Simulation summary

A (100)-oriented surface of Ba$_2$FInO$_3$ (space group P4/nmm, tetragonal) (10.4 Å thick film) was studied in optPBE-vdW (remark: doubtful: it includes the strain energy of another functional's geometry), where its surface energy γ equals 0.81 J/m^2.

The (100) surface of NbRu5 (space group Cmmm) (5.7 Å film) was studied in optB86b-vdW (remark: doubtful: it includes the strain energy of another functional's geometry), where its surface energy γ equals 3.40 J/m^2.

A (100)-oriented surface of Fe$_{13}$Si$_2$ (space group C2/m, monoclinic) (11.3 Å thick film) was studied in r2SCAN meta-GGA (remark: doubtful), where its surface energy γ equals 2.38 J/m^2.

A (101)-oriented surface of Fe$_2$Mn$_5$Ni$_3$ (space group P4/mmm, tetragonal) (11.2 Å thick film) was studied in r2SCAN meta-GGA, where its surface energy γ equals 2.15 J/m^2.

A (110)-oriented surface of aluminum nitride (AlN) (space group P4$_2$/mnm, tetragonal) (16.8 Å thick film) was studied in DFT-LDA (remark: doubtful: it includes the strain energy of another functional's geometry), where its surface energy γ equals 2.62 J/m^2.

A (0001)-oriented surface of D024 Pt$_3$Zr (20.8 Å thick film) was studied in SG4 (remark: doubtful: it includes the strain energy of another functional's geometry), where its surface energy γ equals 2.19 J/m^2.

Within HISS, the (001) surface of Ga2GeO5 (space group Cmcm) (14.4 Å film) (remark: doubtful: it includes the strain energy of another functional's geometry) is found to have a surface energy γ of 1.27 J/m^2.

Within HSE06 hybrid DFT, a (001)-oriented surface of InPdSr (space group Pnma, orthorhombic) (4.2 Å thick film) (remark: doubtful: it includes the strain energy of another functional's geometry) is found to have a surface energy γ of 0.73 J/m^2.

Within PET-MAD-S 1.6 (machine-learned potential), a (110)-oriented surface of Ag$_5$Zr$_3$ (space group P4/mmm, tetragonal) (9.4 Å thick film) is found to have a surface energy γ of 1.27 J/m^2.

Within MACE-MPA-0 (machine-learned potential), the (100) surface of Na2PdSe2 (space group Cmc21) (5.5 Å film) is found to have a surface energy γ of 0.73 J/m^2.

Within GGA-PBEsol, a (100)-oriented surface of CrRuTa$_6$ (space group I4/mmm, tetragonal) (11.2 Å thick film) is found to have a surface energy γ of 2.91 J/m^2.

Within SG4, a (010)-oriented surface of CdHg$_2$S$_2$Se (space group Cmc2$_1$, orthorhombic) (3.6 Å thick film) (remark: doubtful: it includes the strain energy of another functional's geometry) is found to have a surface energy γ of 0.16 J/m^2.

The (010) surface of Ca2Pt2GaSn3 (space group Cm) (8.7 Å film) was studied in HSE06 hybrid DFT (remark: doubtful: it includes the strain energy of another functional's geometry), where its surface energy γ equals 0.90 J/m^2.

The (010) surface of Mg2FeGa3 (space group Cmcm) (8.5 Å film) was studied in optPBE-vdW (remark: doubtful: it includes the strain energy of another functional's geometry), where its surface energy γ equals 1.29 J/m^2.

The (10-10) surface of Sr3P2 (space group P-3m1) (8.8 Å film) was studied in r2SCAN meta-GGA, where its surface energy γ equals 1.15 J/m^2.

Within r2SCAN meta-GGA, the (10-10) surface of Ni3In2 (space group P63/mmc) (9.0 Å film) is found to have a surface energy γ of 1.35 J/m^2.

Within DFT-LDA, a (110)-oriented surface of nickel monoboride (NiB) (space group I4$_1$/amd, tetragonal) (4.1 Å thick film) (remark: doubtful: it includes the strain energy of another functional's geometry) is found to have a surface energy γ of 2.13 J/m^2.

The (100) surface of La2Pd2In (space group P4/mbm) (11.7 Å film) was studied in GGA-PBEsol, where its surface energy γ equals 1.26 J/m^2.

Within DFT-LDA, the (010) surface of CuAlSSe (space group Cc) (15.3 Å film) (remark: doubtful: it includes the strain energy of another functional's geometry) is found to have a surface energy γ of 0.64 J/m^2.

A (100)-oriented surface of scandium aluminate perovskite (5.2 Å thick film) was studied in rigid-ion Morse (force field), where its surface energy γ equals 2.11 J/m^2.

Within r²SCAN+rVV10, a (10$\bar{1}$1)-oriented surface of Ge$_6$Ni$_6$Y (space group P6/mmm, hexagonal) (11.5 Å thick film) (remark: doubtful: it includes the strain energy of another functional's geometry) is found to have a surface energy γ of 1.52 J/m^2.

Within SevenNet-l3i5 (machine-learned potential), a (100)-oriented surface of FeIr$_2$Ni (space group I$\bar{4}$m2, tetragonal) (3.6 Å thick film) is found to have a surface energy γ of 0.94 J/m^2.

A (100)-oriented surface of AgPd$_2$Sr$_2$ (space group P4/mbm, tetragonal) (7.4 Å thick film) was studied in TM (remark: doubtful: it includes the strain energy of another functional's geometry), where its surface energy γ equals 0.90 J/m^2.

A (11$\bar{2}$0)-oriented surface of CoFe$_2$Ni$_3$ (space group P$\bar{3}$m1, trigonal) (3.7 Å thick film) was studied in HSE06 hybrid DFT (remark: doubtful: it includes the strain energy of another functional's geometry), where its surface energy γ equals 1.65 J/m^2.